CoO8I2 in R-3 by rev-vdW-DF2 => length of lattice vector a 5.153 Å, cell parameter along the c axis 20.68 Å, mass per unit volume 4.616 g/cc, average nearest-neighbor distance 1.827 Å, average interlayer distance d 6.895 Å
Sn4S5Te2Se in Cm by r2SCAN meta-GGA => density of states within about 0.4 eV of the Fermi energy 0.110 states/eV per atom
Sc2YLaO6 in Cm, (010) slab, 5.2-Å-thick slab by DFT-LDA (remark: doubtful: it includes the strain energy of another functional's geometry) => surface energy σ 1.53 J m-2
AlSc2Mg in Fm-3m, (110) slab, 7.3-Å-thick slab by DFT (PBE) => work function 3.96 eV
Co, slab cut parallel to the (111) plane, ≈10 Å thick, Co → Ru substitution at the outermost Co sites by DFT (PBE) => magnetization M 0.79 μB per atom
CdS in P63/mmc, (11-20) surface, 3.8 Å film by vdW-DF-cx => ionization energy 6.42 eV; vs observed: CdS (P63mc): ionisation energy = 7.21 eV
Pb2SiGeO6 in Cm by PBE+D3 (remark: doubtful: it includes the strain energy of another functional's geometry) => enthalpy of mixing ΔH_mix from the Cm end members PbGeO3 and PbSiO3 62.00 meV per atom
GaInAsSb in P3m1, silicon-for-arsenic substitution, site fraction 1/9 by PET-OMAD-S (machine-learned potential) => energy of substitution 0.77 eV